First-principles data

We ran DD-r2SCAN on an interstitial Ca atom in Si (in its lowest form at each charge) (remark: the spin is unsure) and found that its transition level above valence band (+1/0) is 1.06 eV, its pressure coefficient of the transition level's height above the valence band (+1/0) is -17 meV/GPa and its pressure coefficient of the transition level's depth below the conduction band (+1/0) is 0 meV/GPa.
When a Fe atom occupying an Al lattice site in Al1 As1 (neutral, 5 unpaired electrons, 1e20 defects/cm³) is calculated with HSE06 (partly with r2SCAN force constants) + T-matrix and Boltzmann transport (remark: the same calculation in r2SCAN missed its lab check; leaves out scattering by the defect's spin or reorientation), the mean phonon-defect scattering rate (0.5 THz) is 0.015 ns⁻¹, the mean phonon-defect scattering rate (1 THz) is 0.27 ns⁻¹, the mean phonon-defect scattering rate (1.5 THz) is 1.8 ns⁻¹, the mean phonon-defect scattering rate (2 THz) is 9.8 ns⁻¹, the mean phonon-defect scattering rate (3 THz) is 42 ns⁻¹ and the mean phonon-defect scattering rate (4 THz) is 38 ns⁻¹.
When MoF$_6$* → MoF$_5$* + F* on Mo(110) already carrying 5.3 × 10¹⁴ H adatoms/cm² (1.12 nm² cell) is calculated with rev-vdW-DF2 (remark: DFT didn't follow the whole path; the saddle is mainly another motion than the bond's breaking; further bonds break past the saddle), the Mo-F distance in the transition state (breaking bond) is 2.16 Å, the magnitude of the transition state's imaginary frequency (rigid slab) is 43 cm-1, the net Bader charge on the adsorbate in the transition state is -1.71 e and the zero-point correction to the forward barrier is -0.01 eV.
When the reaction cyclo[C(C(C)(CH3))CHCHC(CH2)CHCH]* → cyclo[C(C(C)(CH3))CHCC(CH2)CHCH]* + H* on Ru(0001) is calculated with harmonic transition-state theory on r2SCAN+rVV10//rev-vdW-DF2 (remark: the same calculation in rev-vdW-DF2 missed its lab check on barriers), the log10 of the forward rate constant in s⁻¹ (200 °C) is 5.3, the log10 of the forward rate constant in s⁻¹ (300 °C) is 6.7, the log10 of the forward rate constant in s⁻¹ (400 °C) is 7.7 and the log10 of the backward rate constant in s⁻¹ (300 °C, per site at unit coverages) is 7.7.
We ran HSE06 on I3 La4 Si4 [C2/m, no. 12] (r2SCAN structure, axes b < c < a) (remark: without dispersion, so weakly bound layers or chains may lie too far apart) and found that its product ρλ of resistivity and mean free path (constant mean free path, from the conductivity's mean over directions) is 79.6 ×10⁻¹⁶ Ω m².
When Sn on Hf's site next to interstitial H in monoclinic HfO2 [P21/c] (charge +1, atom: Sn with 7 O at 2.02 to 2.35 Å, part of the defect) is calculated with PBEsol ΔSCF on r2SCAN geometries (remark: such values missed their lab check, which had only other elements), the core-level Sn 3d binding-energy shift (relative to Sn on Hf's site at charge 0) is 0.40 eV.
We ran r2SCAN+rVV10 on one Ne atom in amorphous SiOCN (hydrogen content 11 at.%, cell composition Si$_{40}$O$_{40}$N$_{18}$C$_{10}$H$_{14}$) (at one cell's lowest site, centred 2.68 Å from the nearest atom of the undisturbed glass, closest contact Ne to H 2.70 Å) (remark: not checked against measurements; the glass is a bond-switching model) and found that its solution energy (from the free gas, negative if bound) is -0.15 eV and its zero-point correction to the solution energy is 0.01 eV.
When monoclinic (P21/c) Hf0.5Zr0.5O2 with La on 6.25% of the cation sites, Ge on 3.12% of the cation sites and compensating vacancies on 1.56% of the O sites (stress-free, one quasi-random Zr15Hf14La2GeO63 cell) is calculated with PBEsol (remark: not checked against measurements), the energy relative to the polar Pca21 phase is -30.6 meV per formula unit.
When O vacancy near the amorphous HfO$_2$/amorphous InGaZnO$_4$ interface (6.7 Å into the amorphous InGaZnO4 from interface 2, total charge +2, reaction: H in the O vacancy + H on a nearby anion → the vacancy + H2) is calculated with r2SCAN (remark: one path at one site in one model; the H2 is bound to the site; the end is hardly a minimum; not checked against measurements), the reverse barrier is 0.01 eV.
We ran DD-PBE0 on HSE06 geometries on Zr on Si's site in α-quartz SiO2 [P3221] (charge -1, spin 1/2, about C2 symmetry, nucleus: Zr with 4 O at 2.00 to 2.02 Å, part of the defect and with the most spin) (remark: hardly checked against measurements for such a metal; a lower, rearranged state exists; much of the isotropic part may be the PAW potential's error; the isotropic part is numerically unsure by about 3 MHz; the orbital term is left out, and may be large; the isotropic part lacks core polarization) and found that its isotropic ⁹¹Zr hyperfine coupling a is -244 MHz.
When wurtzite GaN with 12.5% Li and 25% Si on the cation sublattice (stress-free, one quasi-random Ga30Si12Li6N48 cell) is calculated with HSE06 (remark: the same calculation in r2SCAN+rVV10 missed its lab check), the optical permittivity perpendicular to c is 4.75 and the optical permittivity along c is 4.90.
We ran r2SCAN+rVV10 on La-doped wurtzite GaN with La on 33.3% of cation sites ((0001) film at 0% biaxial strain, one quasi-random Ga32La16N48 cell) (remark: not checked against measurements) and found that its lattice constant a is 3.431 Å and its lattice constant c is 5.520 Å.
We ran LDA on HfO$_2$ (polar orthorhombic Pca2₁) doped with Mg on 3.12% of the cation sublattice and charge-balanced by vacancies on 1.56% of O sites ((001) film at -3% biaxial strain, one quasi-random Hf31MgO63 cell, single domain, axis 1 the long one and 3 along the polarization as counted from fluorite) (remark: not checked against measurements) and found that its elastic constant C11 is 489 GPa, its elastic constant C22 is 411 GPa, its elastic constant C33 is 453 GPa, its elastic constant C23 is 173 GPa, its elastic constant C13 is 166 GPa and its elastic constant C12 is 236 GPa.
When a substitutional Ni atom in Ag [Fm-3m, no. 225] is calculated with RPBE + defect scattering theory, the residual resistivity in the dilute limit is 0.641 μΩ cm per at.%.
We ran PBEsol (partly with r2SCAN force constants) + T-matrix and Boltzmann transport on a Ti atom occupying a B lattice site in zincblende BP (charge +1, Ti relaxed off the site, no free-carrier scattering) (remark: the same calculation in r2SCAN missed its lab check on dopants that give free carriers; from a small supercell, whose images affect the defect strongly) and found that its lattice thermal conductivity at 300 K (1e17 defects/cm³) is 491 W/(m K), its lattice thermal conductivity at 300 K (1e18 defects/cm³) is 456 W/(m K), its lattice thermal conductivity at 300 K (1e19 defects/cm³) is 324 W/(m K), its lattice thermal conductivity at 300 K (1e20 defects/cm³) is 149 W/(m K) and its lattice thermal conductivity at 300 K (1e21 defects/cm³) is 52.0 W/(m K).
When an O atom (bonded to H and C; donating an H bond to O) of intact adsorbed acetic acid on bare non-crystalline InGaZnO$_4$ (coverage 0.86 per nm²) is calculated with PBEsol ΔSCF on r2SCAN+rVV10 geometries (remark: not checked against measurements; one small patch, and a learned potential made the glass; at best metastable, as a reacted form is lower), the core-level O 1s binding-energy shift (relative to O bonded to H and C in gaseous AcOH) is -1.57 eV.
We ran r2SCAN ΔSCF on r2SCAN+rVV10 geometries on a Si atom (bonded to 3 Cl and Si, and to Si of the surface) of intact adsorbed Si2Cl6 on bare C54-TiSi2(001) (coverage 0.64 per nm²) (remark: not checked against measurements; the thin slab distorts; the surface is metastable, as it has a lower form; partly dissociated, with a bond stretched by over 18%; at best metastable, as a reacted form is lower; a bond of the surface opens) and found that its core-level Si 2p3/2 binding-energy shift (relative to Si bonded to 3 Cl and Si in gaseous Si2Cl6, after adding the adsorbate-free surface's work function) is -4.11 eV, its initial-state part of the Si 2p3/2 shift (relative to Si bonded to 3 Cl and Si in gaseous Si2Cl6, after adding the adsorbate-free surface's work function) is -1.33 eV and its final-state (screening) part of the Si 2p3/2 shift (relative to Si bonded to 3 Cl and Si in gaseous Si2Cl6, after adding the adsorbate-free surface's work function) is -2.78 eV.
We ran LAK on r2SCAN geometries on an O atom (bonded to 1 In and 3 Zn; 3.92 Å from the defect) at interstitial H (charge +1; as a hydroxyl; nearest metals Zn at 2.5 Å, Zn at 2.6 Å, In at 2.6 Å, In at 2.6 Å and Zn at 2.8 Å) in amorphous oxide of In and Zn in the atomic ratio 1:2 (remark: such values missed their lab check; a learned potential made the glass) and found that its quadrupole coupling C_Q of ¹⁷O is 1.84 MHz.
We ran LAK on r2SCAN geometries on an O atom (bonded to 1 In, 1 Ga and 2 Zn; 2.81 Å from the defect) at an O vacancy holding one H (charge -1; as H on metal; the missing O was bonded to 1 In, 1 Ga and 1 Zn; nearest metals Ga at 1.8 Å, Zn at 2.0 Å, In at 2.5 Å, Zn at 3.0 Å and Zn at 3.3 Å) in amorphous In-Ga-Zn oxide (In:Ga:Zn = 2:1:2) (remark: such values missed their lab check; a learned potential made the glass; it may ionize in a larger cell; metals trap two of the electrons, and in HSE06 such forms are almost never as stable as charge +1; includes a lasting rearrangement of the glass) and found that its quadrupole coupling C_Q of ¹⁷O is -1.62 MHz.
When Rh3 Si2 Y1 [P6/mmm, no. 191] (r2SCAN structure) is calculated with PBEsol, the product ρλ of resistivity and mean free path (constant mean free path, along a) is 38.8 ×10⁻¹⁶ Ω m², the product ρλ of resistivity and mean free path (constant mean free path, along c) is 8.04 ×10⁻¹⁶ Ω m² and the product ρλ of resistivity and mean free path (constant mean free path, from the conductivity's mean over directions) is 17.1 ×10⁻¹⁶ Ω m².
We ran transition-state theory on optB88-vdW//r2SCAN+rVV10 on the reaction O-H* + Hf(MeCp)2Me(OMe) → O-Hf(MeCp)2(OMe)* + CH4 (Hf(MeCp)2Me(OMe) = methoxo(methyl)bis(methylcyclopentadienyl)hafnium) on hydroxylated m-ZrO$_2$(-111) surface (4.5 bridging OH/nm²) (1.33 nm² cell, gas at 10 Pa) (remark: r2SCAN+rVV10 missed its lab check on sticking probabilities; includes a rearrangement of the surface; other bonds change too; with estimated vibrations) and found that its log10 of the net rate per site in s⁻¹, ignoring competing reactions (150 °C) is 4.1, its log10 of the net rate per site in s⁻¹, ignoring competing reactions (250 °C) is 4.0, its log10 of the net rate per site in s⁻¹, ignoring competing reactions (350 °C) is 3.4 and its log10 of the net rate per site in s⁻¹, ignoring competing reactions (450 °C) is 2.5.
We ran PBEsol (partly with r2SCAN force constants) + T-matrix and Boltzmann transport on a Nb atom occupying a Ga lattice site in β-Ga$_2$O$_3$ (octahedral Ga site, charge +2, no free-carrier scattering, averaged over directions) (remark: the same calculation in r2SCAN missed its lab check on dopants that give free carriers; the defect's scattering is probably a little low) and found that its threshold defect concentration (lowering the lattice thermal conductivity at 300 K by 10%) is 4e+19 cm⁻³ and its threshold defect concentration (lowering the lattice thermal conductivity at 300 K by 50%) is 7.2e+20 cm⁻³.
We ran RPBE//r2SCAN+rVV10 on the etch step (*N)2(*NH)SiF + NH3(g) → (*N)2SiF(NH2)···*NH2 (NH3 adding across the Si-N back bond (to *NH)) on (0001) surface of β-Si$_3$N$_4$ terminated by NH$_2$ (6.0 nm⁻²) and NH (6.0 nm⁻²) (1.50 nm² cell) (remark: r2SCAN+rVV10 missed its lab check on barriers; a higher saddle may lie on the way) and found that its activation barrier (from the adsorbed state) is 2.71 eV, its transition-state energy (relative to the separated reactants) is 2.63 eV and its reverse barrier is 0.62 eV.
We ran PBE0-D3(BJ) on r2SCAN+rVV10 geometries on the reaction Si-N + HBr → Si-Br + H-N of one molecule with one Si-N bond in non-crystalline Si$_2$N$_2$O (at one 1.78 Å bond picked as typical, with the attacked Si bonded to 1 O and 3 N, and the leaving N to 3 Si at angles of 123° and 123° to the bond) (remark: a learned potential made the glass) and found that its computed gap of the cell at Γ (before the molecule comes) is 5.38 eV.
When wurtzite AlN with La replacing Al at the 180° domain wall on (11-20) (the armchair inversion boundary, charge 0, one defect per 107 Å² of wall, wall moving held flat) is calculated with r2SCAN on r2SCAN+rVV10 geometries (remark: not checked against measurements), the barrier for the wall to step through the defect (easier direction) is 1.868 eV, the barrier for the wall to step through the defect (harder direction) is 1.868 eV, the highest overall climb for the wall to pass the defect (easier direction) is 2.267 eV, the highest overall climb for the wall to pass the defect (harder direction) is 2.267 eV and the barrier for the same area of wall without the defect is 2.048 eV.
We ran r2SCAN on r2SCAN+rVV10 geometries on an O atom (bonded to C, and to Al of the surface; one of 3 alike) of intact adsorbed W(CO)6 on clean α-Al$_2$O$_3$(0001) (coverage 0.73 per nm²) (remark: less sure, as electrons probably drifted into a level that the hole pulls down) and found that its Bader charge of O (with the core hole, counting its charge) is -0.75 e and its adsorbate's gain of Bader electrons with the core hole (which overstates the charge transfer) is 0.16.
We ran r2SCAN+rVV10 on the reaction O-H* + Ru(EtCp)(NC4H4) → O-Ru(NC4H4)* + EtCpH (Ru(EtCp)(NC4H4) = (ethylcyclopentadienyl)(pyrrolyl)ruthenium) on Mo native oxide, modeled as a-MoO$_3$ with 4.1 OH/nm² (1.46 nm² cell) (remark: not checked against measurements; one patch of a glass that a learned potential made) and found that its reaction energy (from the separated reactants to the adsorbed products) is -0.28 eV, its reaction energy (from the separated reactants to the separated products) is 0.68 eV and its desorption energy of the gaseous product is 0.96 eV.
When the gas-phase electron-impact dissociative ionization MoF$_5$(NH$_2$) + e⁻ → F⁺ + MoF$_4$(NH$_2$) + 2e⁻ is calculated with CCSD(T)//ωB97X-D3(BJ) (remark: not checked against measurements; some of this molecule's thresholds have a large triples correction), the thermochemical threshold energy at 0 K is 20.55 eV.
We ran r2SCAN ΔSCF on r2SCAN+rVV10 geometries on a C atom (bonded to H, O and 2 C; one of 3 alike) of gaseous triisopropoxyborane (B(OiPr)3) (isolated molecule) and found that its core-level C 1s binding energy (from the vacuum level, calibrated to one measured line) is 291.91 eV, its core-level C 1s binding-energy shift (relative to C bonded to 4 H in gaseous CH4) is 1.07 eV, its initial-state part of the C 1s shift (relative to C bonded to 4 H in gaseous CH4) is 1.98 eV and its final-state (screening) part of the C 1s shift (relative to C bonded to 4 H in gaseous CH4) is -0.91 eV.
We ran PBE0-D3(BJ)/SMD//B3LYP-D4 on Si–O bond cleavage in Si(OSiH$_3$)$_2$F-OSiH$_3$ (SiO$_2$ cluster model) by HO$_2$⁻ in aqueous solution with the anion's O–O bond left intact (3 further explicit waters, etchant at 1 mol/L, associative path) (remark: this method missed its lab check) and found that its Gibbs energy barrier at 25 °C (largest rise from the reactants or any minimum reached first, even off the path) is 64.9 kJ/mol and its log10 of the Eyring rate per bond in s⁻¹ (25 °C, 1 mol/L of etchant) is 1.4.
When polar orthorhombic (Pca21) Hf0.5Zr0.5O2 with Lu on 6.25% of the cation sites and compensating vacancies on 1.56% of the O sites (stress-free, one quasi-random Hf15Zr15Lu2O63 cell, single domain, axis 1 the long one and 3 along the polarization as counted from fluorite) is calculated with PBEsol (remark: not checked against measurements), the piezoelectric constant d33 is -2.0 pm/V, the piezoelectric constant d31 is -1.7 pm/V, the piezoelectric constant d32 is -2.5 pm/V, the piezoelectric constant d15 is -2.3 pm/V, the piezoelectric constant d24 is 8.6 pm/V and the piezoelectric constant d33,f of a clamped film (along c) is -3.42 pm/V.
We ran r2SCAN on r2SCAN+rVV10 geometries on a surface W atom (bonded to 10 W, and to Cl of the adsorbate; 0.1 Å above the adsorbate-free surface's top heavy atom; one of 2 alike) beside the adsorbed product of the step MoO2Cl2 → MoOCl2* + O* on bare (110)-oriented tungsten surface (coverage 0.88 per nm²) (remark: the product may have lower forms) and found that its Bader charge of W (ground state) is 0.12 e, its Bader charge of W (with the core hole, counting its charge) is -0.45 e and its range of the initial-state W 4f7/2 shifts over the like atoms (highest less lowest) is 0.25 eV.